DFT results

dehydroxylated pyrophyllite (Al2Si4O11) [P-1], O vacancy, site 1a at 0 0 0 | DD-RSH-CAM | double donor level (+2/+1) above Ev: 4.17 eV | double donor level (+2/+1) below Ec: 4.97 eV | donor level (+1/0) above Ev: 4.31 eV | donor ionization energy (+1/0): 4.82 eV | acceptor ionization energy (0/-1): 8.40 eV | acceptor level (0/-1) below Ec: 0.73 eV
monoclinic HfO2 [#14], defect pair of a lanthanum atom occupying a hafnium lattice site and the fluorine interstitial (La_Hf–F_i) | PBE0 (remark: the host may rearrange around La_Hf–F_i(0)) | transition level (0/-2) above Ev: 2.32 eV
orthorhombic Sr2GeO4 [#33], hydrogen interstitial (H_i) | r2SCAN with HSE06 band edges | transition level (+1/-1) above Ev: 3.84 eV | transition level (+1/-1) below Ec: 1.64 eV
bixbyite Y2O3, arsenic atom occupying an oxygen lattice site (AsO) | r2SCAN with HSE06 band edges (remark: further charges may be stable) | transition level (+3/+1) above Ev: 2.02 eV | transition level (+3/+1) below Ec: 3.63 eV | transition level (+1/-1) above Ev: 3.41 eV | transition level (+1/-1) below Ec: 2.25 eV
quartz (SiO2) [#154], defect pair of a native oxygen interstitial and a native oxygen interstitial (O_i–O_i) | hybrid DFT (HSE06) (remark: O_i–O_i(-3) is lower with its parts further apart; O_i–O_i(-3) may not be converged) | triple acceptor level (-2/-3) above Ev: 7.05 eV | triple acceptor level (-2/-3) below Ec: 0.73 eV
α-Zn2V2O7, vanadium on the zinc site | DD-RSH-CAM | triple donor level (+3/+2) above Ev: 0.53 eV | triple donor level (+3/+2) below Ec: 5.28 eV | double donor level (+2/+1) above Ev: 2.32 eV | double donor level (+2/+1) below Ec: 3.50 eV | donor level (+1/0) above Ev: 3.33 eV | donor ionization energy (+1/0): 2.48 eV
beta-Ga2O3 [#12], defect pair of a calcium atom occupying a gallium lattice site and a gallium vacancy (CaGa–VGa) | hybrid DFT (HSE06) (remark: Ca_Ga–v_Ga(+3) can rearrange into a lower defect; the host may rearrange around Ca_Ga–v_Ga(+3); Ca_Ga–v_Ga(0) can rearrange into a lower defect; Ca_Ga–v_Ga can rearrange into a lower defect) | transition level (+3/0) above Ev: 0.50 eV | transition level (+3/0) below Ec: 3.69 eV
gallium nitride (GaN), defect pair of a lithium atom occupying a gallium lattice site and a magnesium atom occupying a gallium lattice site (LiGa–MgGa) | hybrid DFT (HSE06) (remark: the host may rearrange around Li_Ga–Mg_Ga(0)) | acceptor ionization energy (0/-1): 0.78 eV | acceptor level (0/-1) below Ec: 2.42 eV
Mg2Si2AsP3 [C2], As vacancy | hybrid DFT (HSE06) | triple donor level (+3/+2) above Ev: 0.35 eV | triple donor level (+3/+2) below Ec: 1.59 eV | double donor level (+2/+1) above Ev: 0.41 eV | double donor level (+2/+1) below Ec: 1.52 eV | donor level (+1/0) above Ev: 0.92 eV | donor ionization energy (+1/0): 1.01 eV
cubic SnO2 [#205], niobium atom occupying a tin lattice site (NbSn) | hybrid DFT (HSE06) | donor level (+1/0) above Ev: 2.57 eV | donor ionization energy (+1/0): 0.00 eV
LuBiO3 [Pnma], Bi on Lu's site | r2SCAN with HSE06 band edges (remark: further charges may be stable) | transition level (+2/0) above Ev: 0.83 eV | transition level (+2/0) below Ec: 3.13 eV
α-Mg2V2O7 [#14], lithium atom occupying a magnesium lattice site (Li_Mg), site 4e at 0.31 0.11 0.18 | hybrid DFT (HSE06) (remark: further charges may be stable) | transition level (+1/-1) above Ev: 0.92 eV | transition level (+1/-1) below Ec: 3.86 eV
cubic IrSbTe [#198], bromine atom occupying a tellurium lattice site (BrTe) | DD-RSH-CAM (remark: further charges may be stable) | donor level (+1/0) above Ev: 1.01 eV | donor ionization energy (+1/0): 0.03 eV
cubic strontium cobalt tantalum oxide (Sr2CoTaO6) [#225], hydrogen interstitial (H_i) | hybrid DFT (HSE06) | donor level (+1/0) above Ev: 2.75 eV | donor ionization energy (+1/0): 1.23 eV
AgCuCdSiS4 [I-4], Ho on Cd's site | r2SCAN with HSE06 band edges (remark: 4f levels left out) | donor level (+1/0) above Ev: 2.08 eV | donor ionization energy (+1/0): 0.03 eV
monoclinic copper cadmium aluminum telluride (CuCdAlTe3) [#8], cadmium vacancy (VCd) | r2SCAN+rVV10 with HSE06 band edges | acceptor ionization energy (0/-1): 0.11 eV | acceptor level (0/-1) below Ec: 1.41 eV | double acceptor level (-1/-2) above Ev: 0.55 eV | double acceptor level (-1/-2) below Ec: 0.96 eV